Computed values

SnInCu(100) slab (P4/nmm, no. 129), 6.7 Å thick film; N12; electron work function: 3.93 eV
CoS2Cl2(001) slab (C2/m, no. 12), 20.9 Å thick film; DFT (PBEsol); electron work function: 5.79 eV
Ti2TaGe (P4/mmm), (110) surface, 11.7 Å film; DFT (r2SCAN); electron work function: 4.55 eV
MgLu2Ge2 (P4/mbm), (100) surface, 14.1 Å film; DFT (PBEsol); electron work function: 3.27 eV
Ti8Zn (I4/mmm), (001) surface, 5.9 Å film; DFT (r2SCAN); electron work function: 3.84 eV
Sr3PtGa3Ge2 (P-62m), (10-10) surface, 6.2 Å film; hybrid DFT (HSE06); electron work function: 3.06 eV
Zn6RhY2(11-20) slab (P-3m1, no. 164), 8.4 Å thick film; DFT-LDA; electron work function: 3.82 eV
Ni2PtRh(110) slab (P4mm, no. 99), 7.5 Å thick film; vdW-DF2; electron work function: 5.12 eV
YNbSi (I4/mmm), (001) surface, 15.5 Å film; hybrid DFT (HSE06); electron work function: 2.59 eV
Ga5PtRh4(110) slab (P4/mmm, no. 123), 4.1 Å thick film; DFT-LDA; electron work function: 4.95 eV
Mo2V2C3(001) slab (C2/m, no. 12), 10.2 Å thick film; mBEEF; electron work function: 3.58 eV
Cu5Ag4, (001) surface slab, ~12 Å thick ({531} of the parent cubic lattice), outermost Ag replaced by Pt; optB88-vdW; electron work function: 5.11 eV
SrCu2AsSb (P4/nmm), (100) surface, 8.8 Å film; DFT (r2SCAN); electron work function: 4.13 eV
RuIr3 (Pm-3m), (111) surface, 6.6 Å film; DFT-LDA; electron work function: 5.25 eV
RhNb8(110) slab (I4/mmm, no. 139), 6.8 Å thick film; DFT (r2SCAN); electron work function: 4.61 eV
Ag5Zr(100) slab (C2/m, no. 12), 13.1 Å thick film; HISS; electron work function: 4.30 eV